1. 4H-SiC (P63mc), Mo on Si's site, 4H polytype, charge +2, on the Si site with 4 C at 1.89 to 1.90 Å: r2SCAN (remark: such values missed their lab check) C 1s binding energy shift relative to defect-free bulk in the initial-state approximation (single atom 1.9 Å from the defect centre) 1.68 eV, initial-state C 1s BE shift vs. the perfect crystal (avg. of 3 atoms, 2.0 Å from defect center) 1.52 eV
2. C (Fd-3m), Si on C's site next to interstitial H, charge +1: r2SCAN (remark: such values missed their lab check) C 1s binding energy shift relative to defect-free bulk in the initial-state approximation (single atom 3.2 Å from the defect centre) 1.12 eV, C 1s binding energy shift relative to defect-free bulk in the initial-state approximation (single atom 3.5 Å from the defect centre) 0.92 eV